Boltzmann equation in r²SCAN gives ZrSnO4 (space group P2/c) (temperature: 300, grain: 20) a direction-averaged lattice contribution to the thermal conductivity at 300 K from Boltzmann transport theory at the r2SCAN level of 12.53 W/(m K), a lowest directional κL at 300 K (r2SCAN, phonon BTE) of 10.31 W/(m K), a ratio of maximum to minimum directional lattice thermal conductivity at 300 K from the Boltzmann transport equation with the r2SCAN functional of 1.38, a r2SCAN BTE mode-averaged phonon linewidth normalized by frequency at 300 K of 1.40 %, a relative coherence contribution to the lattice thermal conductivity at 300 K (BTE, r2SCAN) of 3.00 % and an average lattice thermal conductivity at 300 K for a grain size of 20 nm (r2SCAN) of 4.88 W/(m K). r²SCAN+U predicts that Cu2NiSiO5 (space group C2/m) (temperature: 300, grain: 1) (remark: without scattering by spins) has a maximum directional κL at 300 K from the r2SCAN+U phonon Boltzmann transport equation of 10.75 W/(m K), an orientation-averaged κph at 300 K with all elements monoisotopic (Boltzmann transport, r2SCAN with a Hubbard U correction) of 6.96 W/(m K), a κL along a at 300 K (BTE, r2SCAN+U) of 7.15 W/(m K), a κ_lat,b (300 K, BTE, r²SCAN+U) of 5.71 W/(m K) and a r²SCAN+U Boltzmann transport lattice thermal conductivity κ_lat along [001] at 300 K of 10.45 W/(m K). r²SCAN+rVV10 gives Ba3BiO (space group Pm-3m, No. 221) a V/N of 32 Å³ per atom. r²SCAN gives CoRhAs (space group Pnma, No. 62) a maximum on-site magnetic moment of 0.85 μB, a magnetization of 0.25 T, a magnitude of the spin polarisation P at the Fermi energy of 48 % and an energy of the lowest non-ferromagnetic order relative to the ferromagnetic state of 7 meV per magnetic atom. r²SCAN gives the (110) surface of Ag2SiTe2Se (space group Cmc21) a surface energy per unit area of 0.2 J m-2. HSE06+D3 gives Ga4GeAs2Te (space group I-42m, No. 121) a calculated minimum direct band gap of 1.11 eV, a calculated band gap with SOC of 0.95 eV, a density of 5.50 g/cm3 and an E_hull (compound itself excluded from the hull) of 16 meV per atom. r²SCAN predicts that the (105) surface of Hf2Ta2Rh (space group I4/mmm) has a surface energy per unit area of 2.2 J m-2. r²SCAN+rVV10 gives the Sr2ZnSbP (10-10) surface (space group P-6m2, No. 187) a surface energy per unit area of 0.5 J m-2. r²SCAN predicts that Ru2Ge3 (space group Pbcn, No. 60) has a density of 9.19 g/cm3, an E_hull (compound itself excluded from the hull) of -85 meV per atom and a cohesive energy of 5.17 eV atom⁻¹. When Ru2Ge3 (Pbcn) is measured, the density is 9.23 g/cm³ (orthorhombic). PBEsol+DMFT at 600 K with no U on the anions gives NiWO4 (space group P2/c) (double counting: following, bands: pbesol, kelvin: 600, wavelength: 633) a paramagnetic gap from the DMFT optics calculation of 2.7 eV, a DMFT-calculated reflectivity R at λ = 633 nm of 20 %, an absorption coefficient at a wavelength of 633 nm from dynamical mean-field theory of 0.0 per μm, a photon energy at which an insulator's DMFT absorption coefficient reaches 5 μm⁻¹ of 2.9 eV and a solar-weighted absorptance of the 200-nm-thick insulator film from dynamical mean-field theory of 8 %. In experiments on NiWO4 (wolframite, P2/c), the band gap is 2.97 eV. r²SCAN, quasi-harmonic to first order gives Fe3Co4Al (space group P4/mmm, No. 123) a mean linear thermal expansion coefficient at 300 K from r2SCAN of 8.45 ppm/K, a mean linear CTE (300–1000 K, r2SCAN) of 9.2 ppm/K, a mode-averaged Grüneisen parameter at 300 K calculated with the r²SCAN functional of 1.56 and an isochoric temperature derivative of pressure at 300 K from r2SCAN of 5.02 MPa/K. HSE predicts that ScNb3O9 (space group P21/m, No. 11) has a calculated minimum direct band gap of 4.93 eV, a density of 4.58 g/cm3 and an E_hull (compound itself excluded from the hull) of 103 meV per atom. G0W0@r²SCAN predicts that HfTeO5 (space group C2/c, No. 15) (start: r²SCAN) has a smallest direct energy gap from single-shot GW with r²SCAN orbitals and eigenvalues of 4.72 eV and a ΔEg (direct minus fundamental, G0W0 from r²SCAN) of 0.14 eV. HSE gives Ca3Sb2 (space group Ia-3) a calculated minimum direct band gap of 2.21 eV, a calculated band gap with SOC of 2.07 eV, a density of 3.07 g/cm3 and an E_hull (compound itself excluded from the hull) of 56 meV per atom. HSE predicts that BaGeTeO6 (space group P312, No. 149) (temperature: 300) has a c-axis κl at T = 300 K obtained by solving the BTE at the HSE06 level of 4.24 W/(m K). r²SCAN+U predicts that Ca3In2O6 (space group Pmc21, No. 26) has an incompressibility of 125 GPa.